{"formula": "a-Al2O3/a-InGa3Zn2O8 interface with a nearby oxygen vacancy", "case": "site with 3 Ga and 1 Zn neighbors in amorphous InGa3Zn2O8, 2.8 Å away from interface 2", "xc": "hybrid DFT (HSE06)", "remark": "one site in one model; one charge is only metastable; the glass itself may hold the carrier; a lower structure may be missing; this method missed its lab check", "defect level (+2/0) above E_V of a-InGa3Zn2O8 [eV]": 3.24, "(+2/0) charge transition level below the CBM of amorphous InGa3Zn2O8 [eV]": -0.38, "defect level (+2/0) above E_V of a-Al2O3 [eV]": 2.85, "(+2/0) charge transition level below the CBM of amorphous Al2O3 [eV]": 2.58}
{"formula": "N_O defect near the interface between amorphous HfO2 and the amorphous InGa3Zn2O8 beneath it", "case": "6.4 Å into the a-InGa3Zn2O8 from interface 1", "xc": "TASK", "remark": "one site in one model; the same calculation in HSE06 missed its lab check", "defect level (0/-1) above E_V of a-InGa3Zn2O8 [eV]": 1.04}